Computed values

CdNaPO$_{4}$ (space group I$\bar{4}$); DFT (PBEsol) (remark: doubtful); directionally averaged hole effective mass (harmonic mean) 4.388 m₀
In$_{2}$Ag$_{2}$TeSe$_{3}$ (space group C2); TASK; directionally averaged hole effective mass (harmonic mean) 0.294 m₀
CaNaBN$_{2}$ (space group I$\bar{4}$m2); DFT-LDA (remark: doubtful); directionally averaged hole effective mass (harmonic mean) 3.608 m₀
TaSn$_{2}$Sb$_{3}$O$_{12}$ (space group P1); DFT (PBEsol); directionally averaged hole effective mass (harmonic mean) 1.525 m₀; isotropic shear modulus μ (Hill approximation) 66.11 GPa; aggregate Young's modulus Y (VRH) 163.9 GPa; highest zone-center phonon frequency of the computed cell 869.3 cm^-1; ΔE$_{mix}$ vs. C2/c SnSb$_{2}$O$_{6}$ and C2/c SnTa$_{2}$O$_{6}$ -11.44 meV per atom; Poisson's ratio ν$_{H}$ in the Hill approximation 0.239
HgMgS$_{2}$ (space group P$\bar{4}$m2); WC; directionally averaged hole effective mass (harmonic mean) 0.348 m₀
Sn$_{2}$ZnMgP$_{3}$Sb (space group P1); r2SCAN+SOC; directionally averaged hole effective mass (harmonic mean) 0.176 m₀
Ga$_{4}$Ca$_{2}$SO$_{7}$ (space group R3m); r2SCAN-L; directionally averaged hole effective mass (harmonic mean) 0.914 m₀
SnCaBa$_{2}$Se$_{2}$S$_{2}$ (space group P2/m); DFT (PBEsol) (remark: doubtful); directionally averaged hole effective mass (harmonic mean) 0.536 m₀
MgK$_{2}$GeSe$_{4}$ (space group I$\bar{4}$2m); DFT (PBEsol) (remark: doubtful); directionally averaged hole effective mass (harmonic mean) 0.807 m₀
BTeF (space group P3m1); r2SCAN+rVV10 (remark: doubtful); directionally averaged hole effective mass (harmonic mean) 0.261 m₀
CdNa$_{2}$GeSe$_{4}$ (space group I$\bar{4}$2m); PBEsol+D3; directionally averaged hole effective mass (harmonic mean) 0.930 m₀
MgPb2S3 (space group Immm); DFT (r2SCAN) (remark: doubtful); directionally averaged hole effective mass (harmonic mean) 0.420 m₀
InAl$_{3}$Mg$_{2}$O$_{8}$ (space group Cm); DFT (r2SCAN) (remark: doubtful); directionally averaged hole effective mass (harmonic mean) 1.800 m₀
Ge$_{5}$S$_{2}$Te$_{3}$ (space group Cm); DFT (PBEsol); directionally averaged hole effective mass (harmonic mean) 0.086 m₀; isotropic shear modulus μ (Hill approximation) 30.12 GPa; aggregate Young's modulus Y (VRH) 73.71 GPa; Poisson's ratio ν$_{H}$ in the Hill approximation 0.224; polycrystalline longitudinal sound velocity 3.843 km s⁻¹
SrSiO$_{3}$ (space group P2$_{1}$2$_{1}$2$_{1}$); DFT (PBEsol) (remark: doubtful); directionally averaged hole effective mass (harmonic mean) 3.577 m₀
MgB$_{2}$SeS$_{3}$ (space group Cm); DFT (PBEsol); directionally averaged hole effective mass (harmonic mean) 0.549 m₀; isotropic shear modulus μ (Hill approximation) 22.81 GPa; aggregate Young's modulus Y (VRH) 57.14 GPa; highest zone-center phonon frequency of the computed cell 775.7 cm^-1; ΔE$_{mix}$ vs. I4/m MgB$_{2}$S$_{4}$ and I4/m MgB$_{2}$Se$_{4}$ 2.501 meV per atom; Poisson's ratio ν$_{H}$ in the Hill approximation 0.253